formula, case, functional, remark, result
otherwise Cl-covered Si(001) with a (2×1) reconstruction, "reaction PH2C(CH3)3(g) → PHC(CH3)3* + H* (dissociative adsorption) at the two atoms of one dimer (bare Si and bare Si), 2.36 nm² cell", HSE06-D3(BJ)//r2SCAN+rVV10, r2SCAN+rVV10 missed its lab check on barriers, activation barrier relative to the adsorbed state 1.03 eV; E_TS relative to separated reactants -1.24 eV; reverse activation energy 1.22 eV
amorphous SiO2 with 4.1 OH per nm², "reaction O-H* + O-Zr(NEtMe)3* → (O)2Zr(NEtMe)2* + HNEtMe (later ligand exchange; following O-H* + Zr(NEtMe)4 → O-Zr(NEtMe)3* + HNEtMe; the grafted Zr is bonded to one O of the surface), 1.45 nm² cell", RPBE//r2SCAN+rVV10, r2SCAN+rVV10 missed its lab check on barriers; may be largely strain; one patch of a glass that a learned potential made, "energy barrier 0.27 eV; barrier for the back reaction of the adsorbed products 0.62 eV; overall barrier height, largest energy difference between any state and a later, higher one, counting desorption 0.27 eV"